Calculated properties

HSE06 on r2SCAN geometries gives an O atom (bonded to 1 In and 2 Zn at 1.90 to 2.05 Å) in glassy InGaZnO4 (defect-free, quenched sample 3) (remark: such values missed their lab check; a learned potential made the glass) a ¹⁷O QCC (C_Q) of 5.23 MHz. r²SCAN gives an O atom (bonded to 4 Zn; 3.23 Å from the defect) at an O vacancy (charge +2; the missing O was bonded to 4 Zn; nearest metals Zn at 2.4 Å, Zn at 2.5 Å, Zn at 2.5 Å, Zn at 2.7 Å and Zn at 3.6 Å) in amorphous gallium zinc oxide with an atomic Ga:Zn ratio of 1:5 (remark: such values missed their lab check; a learned potential made the glass) a ¹⁷O QCC (C_Q) of 1.27 MHz and an EFG asymmetry parameter η of 0.78. LAK on r2SCAN geometries gives an O atom (bonded to 3 In and 1 Ga at 1.95 to 2.45 Å) in amorphous phase of In-Ga-Zn-O with 2:1:1 cation stoichiometry (defect-free, quenched sample 7) (remark: such values missed their lab check; a learned potential made the glass) a ¹⁷O QCC (C_Q) of 2.47 MHz. r²SCAN predicts that an O atom (bonded to 2 In and 2 Zn; 3.90 Å from the defect) (the higher in coupling of 2 such) at an O vacancy holding one H (charge -1; as H on metal; the missing O was bonded to 1 In and 3 Zn; nearest metals In at 1.4 Å, Zn at 1.8 Å, Zn at 2.1 Å, Zn at 2.7 Å and Zn at 3.3 Å) in amorphous indium zinc oxide with an atomic In:Zn ratio of 1:3 (remark: such values missed their lab check; a learned potential made the glass; it may ionize in a larger cell; metals trap two of the electrons, and in HSE06 such forms are almost never as stable as charge +1) has a ¹⁷O QCC (C_Q) of 2.05 MHz and an EFG asymmetry parameter η of 0.65.